Computed values

## Sm3SbO3 (C2/m)
r²SCAN+rVV10 results
remark: 4f levels left out
calculated band gap: 0.78 eV